* low-density a-InGaZnO4 model with ρ = 4.75 g·cm⁻³, In atom (bonded to 4 O at 2.01 to 2.10 Å), pristine, quenched model 8: r2SCAN (remark: such values missed their lab check, which had only other elements; a learned potential made the glass) QCC C_Q for In-115 -116 MHz, asymmetry parameter of the nuclear quadrupole interaction 0.28